Computed values

formula, symmetry, system, functional, result
Ga4S2Se3Te, Pm, -, rev-vdW-DF2, atomic volume 23.1 Å³/atom
Cu2FeSiS4, Pmn21, spins up-up-down-down, PBEsol+U, total magnetic moment per atom 0.00 μB/atom
Co7AuIn4, P-6m2, -, PBEsol, heat of formation 0.30 eV atom⁻¹
TaSe5, Cmcm, -, HSEsol, calculated band gap 0.00 eV